Calculations on As1 Co2 Dy1 P1 [Cmcm] with DFT-PBE yield a formation energy per atom of -0.69 eV/atom. Calculations on K1 La1 O6 Ti2 [P4/mmm] with DFT (r2SCAN) yield a formation energy per atom of -3.35 eV/atom. Calculations on O8 Si1 W1 Zr2 [R3m] with DFT (r2SCAN) yield a formation energy per atom of -2.75 eV/atom. Calculations on Cu1 Ni1 Pt1 [F-43m] with MACE-MPA-0 (machine-learned potential) yield a formation energy per atom of 0.36 eV/atom.